triclinic RbFe2AuBr8 in P-1 / r2SCAN+U+rVV10 shifted to the HSE06 gap / refractive index at long wavelengths 2.02 / electronic permittivity 4.08 / refractive index at 589 nm 2.23 / birefringence at long wavelengths 0.105 / birefringence at 589 nm 0.179 / onset of direct absorption at 1 per μm 2.35 eV
monoclinic SrIn2I8 in C2/m / r2SCAN+rVV10 / energy above hull 33 meV/atom / cohesive energy 2.66 eV/atom / density 4.46 g/cm³ / formation energy with spin-orbit coupling -0.932 eV/atom
trigonal KW3Cl9 in P-31m / r2SCAN+U / gap slope with pressure -28.5 meV/GPa / theoretical gap slope with log volume 0.40 eV / theoretical least direct gap slope with log volume 0.27 eV / log moment slope with log volume 0.65 / hydrostatic bulk modulus 14.2 GPa
cubic CuCoCr4S8 in F-43m / DFT (r2SCAN) / colour CIELAB (L*) 62 / colour CIELAB (a*) -5 / colour CIELAB (b*) -7 / colour CIELAB (C*) 9